Computed values

SevenNet-l3i5 (machine-learned potential) predicts that B2 PdMn in Pm-3m (remark: not the ground state) has a formation energy per atom of -0.22 eV atom⁻¹.